Formula & Theory & Smallest bond length between N of the adsorbate and Cu of the surface [Å] & Smallest bond length between C of the adsorbate and Cu of the surface [Å] & Intramolecular N–C bond length of the adsorbed species [Å] & Intramolecular C–C bond length of the adsorbed species [Å] & Intramolecular C–H bond length of the adsorbed species [Å] & Intramolecular C–O bond length of the adsorbed species [Å] \\
\hline
NCCHO adsorbed on Cu(111) & rev-vdW-DF2 & 1.95 & 2.02 & 1.26 & 1.47 & 1.11 & 1.23 \\